Simulation summary

Crystal; Space group; System; Theory; Remark; Result
Mg₅MnSe₂Te₄; Cm; -; GGA-PBE; -; "hole mass (harmonic mean over directions) 0.479 m_e; largest spin moment on one atom 4.263 μB"
SrCaTi2O6; P4/mmm; on the lattice of BaCaTi2O6; GGA-PBE; doubtful; hole mass (harmonic mean over directions) 1.209 m_e